DFT results

Within DFT (r2SCAN), Na1 Sb1 Se2 [No. 9] is found to have a computed energy band gap of 1.07 eV. Experiment gives Na1 Sb1 Se2 (Fm-3m) a band gap of 1.3 eV (298 K, approximate).
Within DFT (r2SCAN), Sr2Fe3O3Se2 [Pbam] is found to have a theoretical density of 5.76 g/cc, an E_hull (compound itself excluded from the hull) of 101 meV/atom and a cohesive energy of 4.83 eV/atom.
Within DFT (r2SCAN), spinel Y₂CdSe₄ [No. 227] is found to have a B0 of 57 GPa.
Bi1 Ge1 Te3 [No. 162] was studied in hybrid DFT (HSE06), where its computed smallest direct gap equals 0.83 eV.
RbCu₂F₇ (rubidium copper fluoride) [No. 13] was studied in DFT (r2SCAN), where its site magnetic moment (max.) equals 1.12 μ_B, its net magnetization equals 0.00 T and its lowest energy among non-FM spin configurations, referenced to FM equals -177 meV per magnetic atom.
Within r2SCAN+U, Cr₂TaO₆ (chromium tantalum oxide) [No. 136] is found to have a computed energy band gap of 0.00 eV.
KLaHg₂O₄ (potassium lanthanum mercury oxide) [No. 12] was studied in hybrid DFT (HSE06), where its computed smallest direct gap equals 4.10 eV.
β-tantalum heminitride (spin polarisation off) was studied in DFT (PBE), where its G equals 153 GPa and its E-modulus equals 388 GPa. Measurements on Ta2N (P63/mmc) find a Young's modulus of 400 GPa (film, vacuum annealed at 600 C, on sapphire, nanoindentation).